Computed values

We ran DFT-r2SCAN on Zr2CoPTe in P63/mmc and found that its ħω_p (intraband, unscreened) is 2.33 eV, its minimum unscreened plasma energy over polarizations is 0.62 eV, its lowest plasmon energy is 18.65 eV, its absorptance averaged over the solar spectrum in the opaque limit is 54 %, its T_vis of a 10 nm film is 26 % and its hyperbolic bandwidth is 0.00 eV.

We ran DFT-r2SCAN on orthorhombic LaNbNi2Sn2 in Pmn21, no. 31 and found that its electron effective mass along c is 0.45 mₑ, its effective electron mass in the a direction is 0.79 mₑ and its electron m* (∥ b) is 2.5 mₑ.

We ran r²SCAN shifted to the HSE06 gap on monoclinic LiAc2NbO6 in P21/c, no. 14 and found that its optical absorption edge at 1 μm⁻¹ (direct transitions only) is 5.23 eV, its calculated blueshift of the absorption onset from the bandgap is 0.17 eV, its optical absorption edge at 10 μm⁻¹ (direct transitions only) is 5.41 eV, its optical absorption coefficient for vertical transitions at a wavelength of 589 nm is 0.00 per μm and its photovoltaic efficiency limit of a 0.5 μm film from direct optical transitions is 0.0 %.

We ran r²SCAN+U on quadruple perovskite CaCu3Mn4O12 in Im-3 and found that its average net Bader charge per Ca atom is 1.60 e, its average net Bader charge per Cu atom is 1.23 e, its average net Bader charge per Mn atom is 2.02 e and its average net Bader charge per O atom is -1.11 e.